Computed values

| Crystal | Symmetry | Case | Method | Remark | Result |
|---|---|---|---|---|---|
| InGaZnO4 in a low-density amorphous state at 5.53 g/cm³ | - | Ga atom (bonded to 4 O; 3.23 Å from the defect) at interstitial H (charge -1; as a hydroxyl; nearest metals In at 2.5 Å, Ga at 2.5 Å, Ga at 2.6 Å, Zn at 2.6 Å and In at 3.1 Å) | DFT-r2SCAN | such values missed their lab check; a learned potential made the glass; metals trap two of the electrons, and in HSE06 such forms are almost never as stable as charge +1; includes a lasting rearrangement of the glass | ⁷¹Ga QCC (C_Q) 10.1 MHz; asymmetry parameter η of the electric field gradient tensor 0.37 |
| amorphous Ga2O3 (a-Ga2O3) | - | O atom (bonded to 3 Ga; 2.63 Å from the defect) at interstitial H (charge -1; as H on metal; nearest metals Ga at 1.6 Å, Ga at 2.1 Å, Ga at 2.8 Å, Ga at 2.8 Å and Ga at 3.5 Å) | LAK on r2SCAN geometries | such values missed their lab check; a learned potential made the glass; usually not the lowest form at this charge | oxygen-17 quadrupolar coupling C_Q 6.18 MHz |
| amorphous In2O3 | - | O atom (bonded to 3 In; 2.40 Å from the defect) at interstitial H (charge +1; as a hydroxyl; nearest metals In at 2.6 Å, In at 2.6 Å, In at 2.8 Å, In at 2.8 Å and In at 3.5 Å) | DFT-r2SCAN | not checked against measurements; a learned potential made the glass; without the cell's charged background, about 0.2 eV higher per unit of positive charge; with the core hole its sign may differ | initial-state O 1s binding energy relative to the average for oxygen in the defect-free film 0.17 eV; ΔE_B(O 1s, initial state) with respect to the same site in the defect-free cell 0.14 eV |
| an adlayer of atomic Si on Si-terminated hexagonal MoSi2(10-11) | - | 1.07 nm² cell | rev-vdW-DF2 | at best metastable in rev-vdW-DF2 | work function of the adsorbate-covered surface at 16.9 per nm² 4.63 eV; mean Bader charge per adsorbate at 16.9 per nm² 0.01 e |
| SrCu2Sb2 | P4/nmm, no. 129 | cell and coordinates from the r²SCAN meta-GGA | DFT-PBEsol | - | v_F (Fermi-surface average) 8.27 ×10⁵ m/s |
| the gas-phase reaction Mo(NtBu)2(OiPr)2 → Mo(NtBu)2(OH)(OiPr) + propene | - | - | r2SCAN-D4//PBE0-D3(BJ) | not checked against measurements | H_TS − H_reactants at 298 K, single step 217.6 kJ mol⁻¹ |
| surface reaction HCHO_ads → CH2_ads + O_ads on single-crystal Ru(0001) | - | - | harmonic transition-state theory on optB88-vdW//rev-vdW-DF2 | the same calculation in rev-vdW-DF2 missed its lab check on barriers | log10 of the forward rate constant in s⁻¹ at 200 °C 5.2; log10 of the forward rate constant in s⁻¹ at 300 °C 6.7; log10 of the forward rate constant in s⁻¹ at 400 °C 7.7; log10 of the backward rate constant in site⁻¹ s⁻¹ at 300 °C and unit coverages -3.6; log10 of the reactive sticking probability at 300 °C -0.1 |
| α-cristobalite SiO2(101) slab with single (Q3) silanols at a coverage of 4.9 nm⁻² | - | O atom (in Cl3H2HfO3Ti; bonded to H, Hf and Ti) of the adsorbed product of the step Hf-O-H* + TiCl4 → Hf-O-TiCl3* + HCl (earlier: HfCl4 binds at O-H and loses Cl as HCl, then H2O replaces the grafted group's Cl with OH, releasing HCl (three times)), surface coverage 0.61 nm⁻² | r2SCAN on r2SCAN+rVV10 geometries | the product may have lower forms | ground-state QTAIM charge of O -1.30 e; Bader atomic charge q(O) in the core-hole final state, hole charge counted -0.96 e; extra electrons in the adsorbate's Bader volumes with the core hole relative to the ground state (overestimate of charge transfer) 0.14 |